Calculated properties

Q: What does DFT (PBEsol) give for orthorhombic FePd6Ni2 (space group Fmmm, orthorhombic) ((001) biaxial strain, ε = -1.2%)?
A: The magnetization M is 0.73 Bohr magnetons per atom.

Task: estimate the DFT (PBEsol) result for orthorhombic Co2Pt (space group Cmcm, orthorhombic) (-3.6% uniaxial deformation along [100]).
Answer: magnetization M 1.28 Bohr magnetons per atom